Calculated properties

| Formula | Space group | Case | Theory | Remark | top zone-centre optical mode [cm-1] |
|---|---|---|---|---|---|
| gold(I) bromide | P4$_2$/ncm | biaxial ε$_∥$ = -1.2%, (001) plane | PBE+D3(BJ) | without LO-TO splitting | 240 |
| Sn3Ge7 | R3m | - | GFN1-xTB (tight binding) | without LO-TO splitting | 248 |
| Nd$_2$Zn$_3$Tl$_3$ | Pmmm | - | PET-OMat-S (machine-learned potential) | without LO-TO splitting | 123 |
| ordered CdSe$_{0.5}$Te$_{0.5}$ | R3m | biaxial ε$_∥$ = +1%, (0001) plane | bond-order (force field) | without LO-TO splitting | 212 |
| LiTi$_2$Te$_4$ | Fd$\bar{3}$m | - | MACE-MPA-0 (machine-learned potential) | without LO-TO splitting | 363 |
| InHgAsS$_3$ | Cc | - | PET-MAD-S 1.6 (machine-learned potential) | without LO-TO splitting | 356 |
| In$_4$AsN$_3$ | P$\bar{4}$3m | +1.5% strain applied along the [111] axis | GFN1-xTB (tight binding) | without LO-TO splitting | 413 |
| titanium nitride | - | +1.5% uniaxial deformation along [111], cell otherwise fixed | PET-MAD-S 1.6 (machine-learned potential) | without LO-TO splitting | 517 |
| Li5AuCl6 | C2/m | - | PET-MAD-S 1.6 (machine-learned potential) | without LO-TO splitting | 407 |
| RuCuAl2 | P4/mmm | -3% biaxial strain in the (100) plane, other dimensions held | DFT (PBEsol) | without LO-TO splitting | 465 |
| Re2S3Se | P3m1 | - | PBE+D3(BJ) | without LO-TO splitting | 367 |
| BaMgFeH$_6$ | F$\bar{4}$3m | - | DFT (PBEsol) | without LO-TO splitting | 1695 |
| InGa$_2$As$_3$ | Imm2 | biaxial ε$_∥$ = +1%, (010) plane | rev-vdW-DF2 | doubtful: the pseudopotential, basis or grid may have caused an error; without LO-TO splitting | 246 |
| SrTi$_2$HfO$_6$ | R32 | - | SevenNet-l3i5 (machine-learned potential) | without LO-TO splitting | 550 |
| In$_2$NiSn | Fm$\bar{3}$m | - | DFT (PBE) | without LO-TO splitting | 111 |
| CdPtH$_6$ | R$\bar{3}$ | - | SevenNet-l3i5 (machine-learned potential) | without LO-TO splitting | 1795 |